Compound	Space group	Case	Theory	Remark	Result
GaN (wurtzite), Gd content 4.17% of cation sites	-	fully relaxed, single Ga₄₆Gd₂N₄₈ SQS	HSE06	not checked against measurements	electromechanical coupling kt² 2.1 %
cleavage of HF* to F* + H* on Ru(0001) with a preadsorbed O adlayer of areal density 9.8 nm⁻²	-	lateral cell area: 1.02 nm²	r2SCAN+rVV10//rev-vdW-DF2	the same calculation in rev-vdW-DF2 missed its lab check on clean surfaces' barriers; it binds differently on the clean surface	energy of the transition state less that on the clean surface, both relative to the gas 0.28 eV
borophosphosilicate glass (Si₂₈B₆P₄O₇₅, B:P:Si = 3:2:14)	-	one Ar atom	transition-state theory on r2SCAN+rVV10	not checked against measurements; the glass is a bond-switching model; uncertain by an order of magnitude or more; a real film may be far more permeable	log10 of the permeability in mol/(m s Pa) (dilute gas, 25 °C, median over 5 cells) -30.9; log10 of the permeability in mol/(m s Pa) (dilute gas, 200 °C, median over 5 cells) -24.6; log10 of the permeability in mol/(m s Pa) (dilute gas, 400 °C, median over 5 cells) -21.4; log10 of the permeability in mol/(m s Pa) (dilute gas, 900 °C, median over 5 cells) -18.2
reaction Fe(OAc)₂(g) → Fe(OAc)(g) + OAc(g)	-	-	r2SCAN-D4//ωB97X-D3(BJ)	not checked against measurements; a ground state's spin is unsure	bond dissociation energy at 0 K 4.51 eV
gaseous AlF(OH)2	-	name: fluorodihydroxoaluminium	binary-encounter-Bethe (BEB) theory on Hartree-Fock orbitals with an ωB97M-V threshold	not checked against measurements	total electron-impact ionization cross section at 15 eV 0.219 Å²; total electron-impact ionization cross section at 20 eV 1.26 Å²; total electron-impact ionization cross section at 30 eV 3.40 Å²; total electron-impact ionization cross section at 50 eV 5.52 Å²; total electron-impact ionization cross section at 70 eV 6.32 Å²; total electron-impact ionization cross section at 100 eV 6.58 Å²
Si (001) (2×1 phase, H-capped elsewhere)	-	band of the Ge-Si stretch of SiH3 bonded to Ge (2 modes per cell) at the reacting site after the step Si2H6(g) → SiH3* + SiH3* (at the two atoms of one dimer (bare Ge and bare Ge)), A_cell = 2.4 nm²	GGA-PBEsol	the product may have lower forms	harmonic wavenumber (intensity-weighted mean) 341 cm-1
the aqueous equilibrium [HfCl3(OH)(H2O)2] + Cl⁻ + H⁺ ⇌ [HfCl4(H2O)2] + H2O	-	-	PBE0-D3(BJ)/SMD//B3LYP-D4 with no outer waters and a literature proton hydration energy	not checked against measurements, and ωB97M-V/SMD's mean absolute error on binding constants is 8.1 log units	log10 of the equilibrium constant at 25 °C 6.0
SiCl₂* on Si-terminated TiSi₂(021) (C49 phase, cell with a < c < b)	-	-	r2SCAN+rVV10//rev-vdW-DF2	the same calculation in rev-vdW-DF2 missed its lab check on binding energies	harmonic free energy of adsorption at 10 Pa (200 °C) -1.22 eV; harmonic free energy of adsorption at 10 Pa (300 °C) -0.97 eV; harmonic free energy of adsorption at 10 Pa (400 °C) -0.71 eV
4H-SiC	P63mc	As on Si's site next to interstitial O, 4H polytype, charge 0, spin 1/2, on the quasi-cubic site of Si, about C1 symmetry, nucleus: As with 4 C at 1.89 to 1.92 Å, part of the defect, 3.66 Å from the atom with the most spin	DD-PBE0 on HSE06 geometries	this charge is never the stable one; probably depends on the cell's size; rough, as it's sensitive to the k-mesh; the isotropic part lacks core polarization	isotropic ⁷⁵As hyperfine coupling a 118 MHz; axial ⁷⁵As hyperfine coupling b (A∥ = a + 2b) 1.59 MHz
amorphous SiO₂ with 4.1 OH/nm²	-	reaction [C11H19O2]* + HfCp(NMe2)3 → NMe2* + [C11H19O2]Hf(C5H5)(NMe2)2* (HfCp(NMe2)3 = (cyclopentadienyl)tris(dimethylamido)hafnium) at a full inhibitor layer of 2,2,6,6-tetramethyl-3,5-heptanedione (enol) (bound by Hthd + OH* → C11H19O2* + H2O; 1.4 per nm²), less one molecule per cell,, supercell area 1.45 nm², p_gas = 10 Pa	transition-state theory on r2SCAN+rVV10	not checked against measurements; an unconfirmed saddle; one patch of a glass that a learned potential made; other bonds change too; the slab has a lower form; with estimated vibrations	log10 of the net rate per site in s⁻¹, ignoring competing reactions (150 °C) -28.1; log10 of the net rate per site in s⁻¹, ignoring competing reactions (250 °C) -23.7; log10 of the net rate per site in s⁻¹, ignoring competing reactions (350 °C) -20.7
m-hafnium dioxide	-	N_{O}-Si_{Hf} associate, charge +3, on the O site with 3 Hf at 2.04 to 2.14 Å, atom: N with 2 O at 1.42 to 1.46 Å, 1 Si at 1.82 Å and 1 Hf at 2.55 Å, part of the defect	PBEsol ΔSCF on r2SCAN geometries	such values missed their lab check	core-level N 1s binding-energy shift (relative to N on O's site at charge -1) 6.61 eV
3C-SiC:P (F-43m, 0.926% of Si sites, [P] = 4.5×10²⁰ cm⁻³)	-	ordered neutral dopants, r2SCAN lattice parameters of the pristine host, site symmetry -43m	r²SCAN	not checked against measurements	mean nearest-neighbor distance of P 1.823 Å; displacement of P from the lattice site 0.00 Å; mean nearest-neighbor distance of the replaced atom in the undoped host 1.887 Å
free-standing 2H-WSe₂ monolayer with In at the Se site	-	-	r2SCAN+rVV10	-	most stable charge with Fermi level in mid gap 0.00 e
gaseous bis(bis(trimethylsilyl)amido)tin (Sn(hmds)2)	-	Sn atom (bonded to 2 N), molecule in isolation	RPBE ΔSCF on r2SCAN+rVV10 geometries	-	core-level Sn 3d5/2 binding-energy shift (relative to Sn bonded to 4 C in gaseous SnMe4) 0.43 eV
a-InGaZnO₄ at a low density of 5.53 g/cm³	-	O atom (bonded to 2 In and 2 Zn at 1.96 to 2.17 Å), sample 1, generated by quenching, no defect introduced	HSE06 on r2SCAN geometries	such values missed their lab check; a learned potential made the glass	quadrupole coupling C_Q of ¹⁷O 3.46 MHz
CsCl-type LaTl	Pm-3m	r2SCAN structure	HSE06	-	mean Fermi velocity 7.55 ×10⁵ m/s